First-principles data

tetragonal ordered Sc0.5Ga0.5N (P4/mmm) by vdW-DF-cx → computed band gap 0.00 eV